Ti at the (11-22)[1-100] symmetric tilt grain boundary in hcp Ru, substituting for Ru 1.2 Å from the boundary plane, one solute atom per 0.95 nm² / r²SCAN (remark: this method missed its lab check) / ΔE_seg (bulk Ru substitutional reference, negative = exothermic segregation) -0.13 eV